Calculations on a substitutional boron impurity at the gallium site (site 1 of 2) in Ga4ZnGeN6 in Cm (1 of 12 replaced) with HSE06 (remark: doubtful: it includes the strain energy of another functional's geometry) yield a ΔE_sub of 0.86 eV.
Calculations on the AuPdCs2O4(010) surface in Amm2 (10.4 Å slab) with r2SCAN yield a work function φ of 3.61 eV.
With r²SCAN+rVV10, we obtain for a substitutional lead impurity at the silver site in Bi2AgO3F in P2_1/m (1 of 4 replaced) a ΔE_sub of 0.01 eV.
Calculations on PtNi3Fe4 in I4/mmm with EAM (force field) yield a bulk modulus B of 159 GPa.